| crystal | symmetry | case | theory | median free path ℓ of the phonons that carry heat [nm] | thermal-conductivity-weighted median phonon group velocity [km s⁻¹] | median relaxation time of heat-carrying phonons [ps] |
|---|---|---|---|---|---|---|
| monoclinic Ca3Mn2Si4O14 | C2/c | for T = 600 K | r2SCAN+U | 1.5 | 2.3 | 0.69 |